Calculated properties

HSE12s+SOC gives Hf2CSe MAX phase a calculated E_gap of 0.00 eV. DFT-HSE06 gives MgPbHg2S4 (space group I-42m) a calculated E_gap of 1.49 eV. HISS+SOC gives InAlAsSb (space group Pmm2) (-1.2% uniaxial strain along [010]) an atomic volume of 28.0 A^3/atom. HISS+SOC gives VTa2B2 (space group P4/mbm) a calculated E_gap of 0.00 eV. PET-OMAD-S (machine-learned potential) predicts that A15 V3Ge (uniaxial strain ε = -1.5% along [001]) has an energy relative to the unstrained structure of 1.955 meV atom⁻¹ and a uniaxial stress (+ tensile, − compressive) of -3.288 GPa. DFT-r2SCAN predicts that GaAlBSb3 (space group C2221) has an enthalpy of formation of 0.03 eV/atom. PET-OMAD-S (machine-learned potential) gives GeSi3C3Sn (space group R3m) a C44 of 78.23 GPa, a VRH Poisson's ratio of 0.261, an empirical Vickers hardness estimate of 11.88 GPa, a polycrystalline P-wave velocity of 7.240 km s⁻¹, a transverse elastic wave velocity in the polycrystal of 4.116 km s⁻¹ and a Θ_D (elastic) of 566.1 K. DFT-PBEsol gives La4Pd3O8 (space group I4/mmm) (+1.6% biaxial strain in the (001) plane) an atomic volume of 14.6 A^3/atom. rVV10 predicts that LaHI2 (space group P63/mmc) (remark: without LO-TO splitting) has a highest optical phonon frequency at Γ of 868 cm⁻¹. MACE-MPA-0 (machine-learned potential) predicts that Gd3GaO6 (space group R3) has a bulk modulus K of 127 GPa. LDA (VWN) gives Ti2Pb (space group Cmcm) a density of electronic states g(E) within roughly 0.2 eV on either side of the Fermi level of 1.248 states/eV per atom. DFT-PBEsol gives Sc2SnTe (space group R3m) a min. optical phonon freq. at Γ (imag. as negative) of 102.3 cm⁻¹, a 300 K lattice-scattering resistivity in the basal plane of 48.06 μΩ-cm, a ρ_ph(300 K) along c of 47.89 μΩ-cm, a λ_ep of 0.256 and an electronic mean free path ℓ at 300 K of 6.774 nm. DFT-HSE06 gives BaPb2MgO (space group P4/mmm) a min. optical phonon freq. at Γ (imag. as negative) of -165.8 cm⁻¹. DFT-r2SCAN predicts that Sn4RuP4 (space group P1) has an enthalpy of formation of -0.19 eV/atom. DFT (LDA) gives AgCu3 (space group Pmmm) a density of electronic states g(E) within roughly 0.2 eV on either side of the Fermi level of 0.272 states/eV per atom and an avg. Fermi velocity v_F of 10.51 10⁵ m/s. DFT-r2SCAN predicts that Sr5Al (space group R32) has an enthalpy of formation of 0.14 eV/atom.